DFT results

With r2SCAN+rVV10, we obtain for hexagonal Bi1 Mn1 O3 (space group P63cm, no. 185) (remark: the magnetic order is undecided) a net magnetic moment of 0.27 μB per atom. In experiments on Bi1 Mn1 O3 (phase not stated), the saturation moment per atom is 0.72 μB (polycrystal, bulk). With DFT-r2SCAN, we obtain for Sr3Au2O4 (space group C2/m) a net magnetic moment of 0.00 μB per atom. With r2SCAN+rVV10, we obtain for triclinic Al1 Cu5 O3 S1 (space group P-1, no. 2) a net magnetic moment of 0.00 μB per atom. With DFT-r2SCAN, we obtain for monoclinic C1 N4 Zr2 (20-1) (space group P21/c, no. 14) a surface energy of 1.10 J/m².